{"compound": "first saddle point for HF2⁻-driven Ge-Si bond cleavage in Ge(OH)3-SiH3, a cluster model for SiGe, with the NH4⁺ cation, in aqueous solution", "system": "3 further explicit waters, etchant at 1 mol/L, its parts already together, associative path; at this point: Ge-F forms", "method": "ωB97M-V/SMD//B3LYP-D4", "Ge-Si Wiberg bond order (bond to the leaving group)": 0.91, "intrinsic atomic orbital charge on the central Ge [e]": 1.31, "intrinsic atomic orbital charge on the leaving Si [e]": 0.45, "Ge-F Wiberg bond order (forming bond)": 0.18}